DFT results

## LiAg$_5$Sn$_2$ in Pm
PBEsol results
volume per atom: 17.7 Å^3/atom

## TiNb$_2$N$_3$ in Immm, -2% uniaxial deformation along [001]
PBE results
volume per atom: 10.3 Å^3/atom